DFT results

* ZnRh2Ba in No. 166, compare: structure: PBE DFT-PBE energy gap E_g 0.00 eV
* Ir15Mo4U in No. 166, compare: mixture: PBE DFT-PBE energy gap E_g 0.00 eV